[transition-state theory on optB88-vdW//r²SCAN+rVV10 (no better than guessing on published processes)] bare Cu(111) versus amorphous SiO2 with 4.1 OH per nm², initial uptake of bis(cyclopentadienyl)dimethylhafnium with no inhibitor, precursor at 10 Pa (remark: r2SCAN+rVV10 missed its lab check on sticking probabilities; first steps on ideal surfaces, not a film's selectivity; one patch of a glass that a learned potential made; the limits are for a further step that takes 1 s or no time; the slab has a lower form; this approach missed its lab check on selectivity; uptake on Cu(111) may be too high): minimum log10 ratio of the uptake rate on Cu(111) to that on SiO₂ at 150 °C = -9.4, minimum log10 ratio of the uptake rate on Cu(111) to that on SiO₂ at 250 °C = -8.5, minimum log10 ratio of the uptake rate on Cu(111) to that on SiO₂ at 350 °C = -7.8, orders of magnitude by which uptake on Cu(111) is faster than on SiO₂ at 150 °C, upper limit = -5.5, orders of magnitude by which uptake on Cu(111) is faster than on SiO₂ at 250 °C, upper limit = -5.6, orders of magnitude by which uptake on Cu(111) is faster than on SiO₂ at 350 °C, upper limit = -5.6